Calculated properties

Within GLLB-SC, ZrSnGeSi3N8 in R3m is found to have an electron effective mass of 0.23 m0. A 2D sheet of PbSiCS in R3m (1 layer) was studied in PBE+D3(BJ), where its electron effective mass equals 0.24 m0. Li2Ag2SO in Immm was studied in PBE, where its electron effective mass equals 0.35 m0. Bi3SbSe3Te3 in Cm was studied in r²SCAN+D3(BJ), where its electron effective mass equals 0.13 m0. Within PBE+D3(BJ), germanium phosphide in C2/m is found to have an electron effective mass of 0.26 m0. magnesium metagermanate in C2/m was studied in WC, where its electron effective mass equals 0.30 m0. Within revPBE+D3, a 2D sheet of antimony telluride in R-3m (3 layers) is found to have an electron effective mass of 0.09 m0. Within r2SCAN, ZnSnAsP in Cc is found to have an electron effective mass of 0.06 m0.